Calculated properties

When the band of the C-C stretch of CH3 bonded to C (mixed with the rock of CH3 bonded to C; the highest in wavenumber of 3 such; 3 modes per cell) at the reacting site after the step Hf(NEtMe)4 → Hf(NEtMe)3* + NEtMe* on p(2×2) buckled-dimer reconstruction of clean Si(100) (1.2 nm² cell) is calculated with GGA-PBEsol (remark: the product may have lower forms), the average length of the bonds undergoing the stretching vibration is 1.519 Å.

When a bilayer of GaSe-type GaInS2 (S-In-Ga-S from the bottom) on ZrS2 in AbC BaaB stacking (sites lettered from the bottom, anions in capitals, strained to a common lattice) is calculated with HSE06-D3(BJ) on r2SCAN+rVV10 geometries (remark: not checked against measurements; sensitive to the layer spacing, which this method didn't relax), the energy relative to AbC AccA stacking is 15.97 meV per unit cell.

When the hydrogen-oxygen pair (H_i–O_N) in gallium(III) nitride (GaN) (net spin 1 μB at charge +1 and 0 μB at charge 0, in a metastable form at charge +1) is calculated with HISS + one-dimensional multiphonon theory with HSE06 coupling (remark: one charge is never the lowest (negative U); the pair isn't bound at some charges; other routes probably dominate; such values missed their lab check badly, and real capture can be far faster), the electron trapping cross-section at 300 K, direct multiphonon mechanism, trap charge +1 before capture is 1.1e-15 cm².

We ran LAK ΔSCF on r2SCAN geometries on a Ga atom (with a share of the trapped electrons; neighbours O at 1.89, 1.91 and 2.00 Å; nearest metal Ga at 2.46 Å; 2.48 Å from the defect) at interstitial H (charge -1; as a hydroxyl; nearest metals Ga at 2.5 Å, Ga at 2.6 Å, Ga at 3.1 Å, Ga at 3.1 Å and Ga at 3.2 Å) in a-Ga2O3 (remark: not checked against measurements; a learned potential made the glass; metals trap two of the electrons; includes a lasting rearrangement of the glass; without the cell's charged background, about 0.2 eV higher per unit of positive charge) and found that its Ga 2p binding energy relative to the average for gallium in the defect-free film is -0.82 eV.